Sn2CuCa [P2_1/m] was studied in DFT-r2SCAN, where its D(EF) equals 0.27 per eV per atom.

Co3SrCs2F12 [C2/m] was studied in r²SCAN+U, where its theoretical bandgap energy equals 0.54 eV.

RuHgSrO5 [P6_3/m] was studied in DFT-r2SCAN, where its magnetization M equals 0.00 μ_B/atom.

Within r²SCAN+rVV10, SiNF [Pmn2_1] is found to have a number of electrons in occupied 3p states per Si atom of 1.0, a mean energy of the filled silicon 3p states measured from the valence band edge of -5.15 eV, a number of electrons in occupied 2p states per N atom of 4.6, a mean energy of the filled nitrogen 2p states measured from the valence band edge of -3.64 eV, a number of electrons in occupied 2p states per F atom of 5.6 and a mean energy of the filled fluorine 2p states measured from the valence band edge of -4.49 eV.

Zr6RhAu [Pm-3] was studied in DFT-r2SCAN, where its D(EF) equals 1.26 per eV per atom.

TiCr2La2RaO9 [Cmmm] was studied in r²SCAN+U, where its Vzz(Ra) equals -11.3 ×10²¹ V/m², its Ra quadrupolar asymmetry parameter ηQ equals 0.40, its Vzz(La) equals 4.30 ×10²¹ V/m², its La quadrupolar asymmetry parameter ηQ equals 0.61, its magnitude of CQ(La) equals 21.4 MHz and its highest pure quadrupole resonance frequency of lanthanum equals 4.41 MHz.

Within DFT-r2SCAN, PbBe2B2O6 [P-1] is found to have a closest B–O contact distance of 1.36 Å, a closest Be–O contact distance of 1.58 Å and a closest Pb–O contact distance of 2.55 Å.

Within DFT-r2SCAN, Ir3Co2Ca2B4 [Fmmm] is found to have a single-crystal elastic constant C44 of 94.2 GPa, a single-crystal elastic constant C55 of 112 GPa and a single-crystal elastic constant C66 of 98.4 GPa.

NpNa2K2S4 [C2/m] was studied in r²SCAN+rVV10, where its ΔHf equals -1.55 eV/atom.

Sc6FeTe2 [P-62m] was studied in DFT-r2SCAN, where its bulk modulus equals 70 GPa.

Mg2Ag5Zn2 [P-6m2] was studied in DFT-r2SCAN, where its density ρ equals 7.83 g/cm³.

InAu2Ba8 [C2/m] was studied in DFT-r2SCAN, where its density ρ equals 5.38 g/cm³.

Within DFT-r2SCAN, In2BaO4 [P2_1/c] is found to have a me* of 0.29 mₑ.

SnScCuTeSe2 [Cmcm] was studied in DFT-r2SCAN, where its Vzz(Se) equals 6.82 ×10²¹ V/m² and its Se quadrupolar asymmetry parameter ηQ equals 0.79.

K8Sb2Se [Immm] was studied in r²SCAN+rVV10, where its hole effective mass along the a axis equals 1.5 mₑ, its effective hole mass along the crystallographic c axis equals 4.7 mₑ and its hole mass along the b-axis equals 6.1 mₑ.

Within DFT-r2SCAN, Au3RhNb12 [Pmmm] is found to have a Fermi-level DOS projected onto Nb 4d orbitals (per eV per Nb atom) of 1.49, a Fermi-level DOS projected onto Rh 4d orbitals (per eV per Rh atom) of 0.58 and a Fermi-level DOS projected onto Au 5d orbitals (per eV per Au atom) of 0.32.